Calculated properties

## CoPd9Tl2As2 (space group Cmm2), double counting: fixed, bands: r2scan, kelvin: 600
r²SCAN+DMFT at 600 K with a fixed double counting, paramagnetic results
DMFT spectral gap in the paramagnetic state: 0.0 eV
largest dynamically screened local magnetic moment along a single axis in the paramagnetic phase (DMFT): 0.90 Bohr magnetons
maximum instantaneous local moment along a single axis (DMFT): 1.59 Bohr magnetons